Computed values

InGaO₃ (indium gallium oxide) [#148], -0.5% uniaxial strain along [1-100] by PBEsol => strain energy E_s 0.211 meV per atom, stress along the uniaxial loading direction (positive for tension) -1.052 GPa